Simulation summary

According to harmonic transition-state theory on rev-vdW-DF2, the reaction Ru(cymene)(chd)* → Ru(chd)* + cymene* on Ru(0001) precovered with 5.0 H per nm² (1.59 nm² cell, chd: 1,3-cyclohexadiene, cymene: p-cymene) (remark: this method missed its lab check on clean surfaces' barriers; the search may have missed a lower arrangement of the layer; any barrier to entering the layer is left out; DFT didn't follow the whole path; may be too fast, as any rise to the separated fragments isn't counted) has a log10 of the reactive sticking coefficient at 300 °C, neglecting site blocking by the layer of 0.0.
According to harmonic transition-state theory on rev-vdW-DF2, CH<sub>3</sub>CH<sub>2</sub>I* → C<sub>2</sub>H<sub>5</sub>* + I* on Mo(110) precovered with 4.5 N(CH<sub>3</sub>)<sub>2</sub>/nm² (surface cell area 1.12 nm²) (remark: this method missed its lab check on clean surfaces' barriers; the layer rearranges into a higher form than its reference, and a lower one may exist; the barrier may be too low, as DFT didn't follow the whole path; any barrier to entering the layer is left out) has a log10 of the reactive sticking coefficient at 300 °C, neglecting site blocking by the layer of 0.0.
At the harmonic transition-state theory on rev-vdW-DF2 level, the reaction Rh(acac)(cod)* → Rh(cyclo[CH2CH2CHCHCH2CHCHCH])(acac)* + H* on Rh(111) precovered with 5.7 NH per nm² (1.57 nm² cell, acac: acetylacetonate, cod: 1,5-cyclooctadiene) (remark: this method missed its lab check on clean surfaces' barriers; any barrier to entering the layer is left out; may be too fast, as any rise to the separated fragments isn't counted) shows a log10 of the reactive sticking coefficient at 300 °C, neglecting site blocking by the layer of -8.9.
According to harmonic transition-state theory on optB88-vdW//rev-vdW-DF2, the reaction N2H4* → NH2NH* + H* on Ir(211) precovered with 1.6 (MeCp) per nm² (1.82 nm² cell) (remark: the same calculation in rev-vdW-DF2 missed its lab check on clean surfaces' barriers; any barrier to entering the layer is left out) has a log10 of the reactive sticking coefficient at 300 °C, neglecting site blocking by the layer of 0.0.